Computed values

crystal	space group	theory	result
MoNiIr₂	I4/mmm	r²SCAN	sizes of spin moments (with spin-orbit coupling, Ni) 0.00 μB; net spin moment (with spin-orbit coupling) 0.00 μB per formula unit
FeIr₂	Cmcm	r²SCAN	sizes of spin moments (with spin-orbit coupling, Fe) 3.03 μB